Computed values

r2SCAN predicts that a (1 1 0)-oriented surface of NaSrZrSbO6 in F-43m, no. 216 has a surface energy per unit area of 1.4 J m⁻².
r2SCAN predicts that the (100) surface of HfVF6 in Fm-3m has a surface energy per unit area of 0.5 J m⁻².
r2SCAN gives the (110) surface of MnRh4 in I4/m a surface energy per unit area of 2.5 J m⁻².
r2SCAN predicts that the (331) surface of CuAgZn2 in Fm-3m has a surface energy per unit area of 1.2 J m⁻².
r2SCAN gives a (10-10)-oriented surface of Pd5GeSb in P6_3cm, no. 185 a surface energy per unit area of 1.1 J m⁻².
r²SCAN+rVV10 gives a (0 1 0)-oriented surface of LuPdGa2 in Cmcm, no. 63 a surface energy per unit area of 1.6 J m⁻².
r2SCAN predicts that the (013) surface of Y2Ni2Al in Immm (no spin) has a surface energy per unit area of 1.4 J m⁻².
r2SCAN predicts that a (11-22)-oriented surface of MnFeAs in P-62m, no. 189 has a surface energy per unit area of 1.1 J m⁻².
r2SCAN gives a (1 1 2)-oriented surface of Sc3Ir4Al in Pmmm, no. 47 a surface energy per unit area of 2.0 J m⁻².
r2SCAN gives a (1 0 0)-oriented surface of MgSn in P4/mmm, no. 123 a surface energy per unit area of 0.5 J m⁻².
r2SCAN predicts that a (1 0 0)-oriented surface of SrFe4Sb12 in Im-3, no. 204 has a surface energy per unit area of 0.7 J m⁻².
r2SCAN predicts that a (1 0 1)-oriented surface of Nb2B3 in Cmcm, no. 63 has a surface energy per unit area of 2.7 J m⁻².